Calculated properties

* BH3 adsorbed on the Mo(110) surface: optB88-vdW//rev-vdW-DF2 (remark: the same calculation in rev-vdW-DF2 missed its lab check on binding energies) harmonic Gibbs free energy of adsorption at 10 Pa and 200 °C -1.61 eV, harmonic Gibbs free energy of adsorption at 10 Pa and 300 °C -1.35 eV, harmonic Gibbs free energy of adsorption at 10 Pa and 400 °C -1.11 eV
* SiBr4 adsorbed on Mo/Si-terminated tetragonal MoSi2(110): RPBE//rev-vdW-DF2 (remark: the same calculation in rev-vdW-DF2 missed its lab check on binding energies) harmonic Gibbs free energy of adsorption at 10 Pa and 200 °C 0.29 eV, harmonic Gibbs free energy of adsorption at 10 Pa and 300 °C 0.53 eV, harmonic Gibbs free energy of adsorption at 10 Pa and 400 °C 0.77 eV
* Al(CH3)3 adsorbed on the Ru(10-11) surface: r2SCAN+rVV10//rev-vdW-DF2 (remark: the same calculation in rev-vdW-DF2 missed its lab check on binding energies; some starts fell apart, so it may be short-lived) harmonic Gibbs free energy of adsorption at 10 Pa and 200 °C -1.29 eV, harmonic Gibbs free energy of adsorption at 10 Pa and 300 °C -1.01 eV, harmonic Gibbs free energy of adsorption at 10 Pa and 400 °C -0.73 eV